Computed values

Within PBE, TaNbMoSi6 [P222_1] (P2221 chemical order, 100% hetero-pairs) (remark: doubtful: it includes the strain energy of another functional's geometry) is found to have an energy relative to the P2 order of 0.675 meV/atom.